First-principles data

* CrMn2Pd (space group Pmma): r²SCAN maximum on-site magnetic moment 4.02 μB, spontaneous magnetization 0.00 T, abs(P(EF)) 0.00 %
* HfMnN5Ti4 (space group P4/nmm): r²SCAN maximum on-site magnetic moment 2.89 μB, spontaneous magnetization 0.00 T, abs(P(EF)) 0.00 %, energy by which FM order is favored over the best competing order -43 meV per magnetic atom
* MnNb4S16Ta19 (space group Pm): LDA maximum on-site magnetic moment 1.62 μB, spontaneous magnetization 0.00 T, abs(P(EF)) 0.00 %, energy by which FM order is favored over the best competing order -8 meV per magnetic atom
* Mn3O8Si (space group C2/m): r²SCAN+U maximum on-site magnetic moment 2.54 μB, spontaneous magnetization 0.00 T, energy by which FM order is favored over the best competing order -22 meV per magnetic atom
* CrC3O6 (space group Pnnn): r²SCAN+U+rVV10 maximum on-site magnetic moment 2.46 μB, spontaneous magnetization 0.00 T, energy by which FM order is favored over the best competing order -9 meV per magnetic atom
* Cs2EuO2 (space group P-1): r²SCAN maximum on-site magnetic moment 6.32 μB, spontaneous magnetization 0.51 T, abs(P(EF)) 92 %, energy by which FM order is favored over the best competing order 8 meV per magnetic atom
* AlReO4 (space group I41md): r²SCAN maximum on-site magnetic moment 0.95 μB, spontaneous magnetization 0.00 T, energy by which FM order is favored over the best competing order -5 meV per magnetic atom
* Be3CMn3 (space group Fd-3m): r²SCAN maximum on-site magnetic moment 2.44 μB, spontaneous magnetization 0.82 T, abs(P(EF)) 0.00 %, energy by which FM order is favored over the best competing order -16 meV per magnetic atom
* TaCr2C2P (space group P63/mmc): GGA-PBEsol maximum on-site magnetic moment 0.72 μB, spontaneous magnetization 0.00 T, abs(P(EF)) 0.00 %, energy by which FM order is favored over the best competing order -20 meV per magnetic atom
* Cr2IrSe5 (space group P21/m): r²SCAN+rVV10 maximum on-site magnetic moment 2.89 μB, spontaneous magnetization 0.00 T, energy by which FM order is favored over the best competing order -10 meV per magnetic atom
* MnV3 (space group R-3m): r²SCAN maximum on-site magnetic moment 2.24 μB, spontaneous magnetization 0.00 T, abs(P(EF)) 0.00 %
* Ge2MoS7 (space group P21/m): r²SCAN+rVV10 (remark: the magnetic order is undecided) maximum on-site magnetic moment 0.35 μB, spontaneous magnetization 0.00 T, abs(P(EF)) 0.00 %, energy by which FM order is favored over the best competing order -1 meV per magnetic atom
* Cu3Ni3Te (space group P3): r²SCAN (remark: the magnetic order is undecided) maximum on-site magnetic moment 0.58 μB, spontaneous magnetization 0.00 T, abs(P(EF)) 0.00 %, energy by which FM order is favored over the best competing order -3 meV per magnetic atom
* Ca2TaTe4 (space group Immm): r²SCAN (remark: the magnetic order is undecided) maximum on-site magnetic moment 0.72 μB, spontaneous magnetization 0.05 T, abs(P(EF)) 100 %, energy by which FM order is favored over the best competing order 2 meV per magnetic atom
* CoF7NiSc (space group P21/c): r²SCAN+U maximum on-site magnetic moment 2.64 μB, spontaneous magnetization 0.00 T, energy by which FM order is favored over the best competing order -14 meV per magnetic atom
* Mg3MnO6V2 (space group P2/m): r²SCAN+U maximum on-site magnetic moment 4.19 μB, spontaneous magnetization 0.00 T, energy by which FM order is favored over the best competing order -171.2 meV per magnetic atom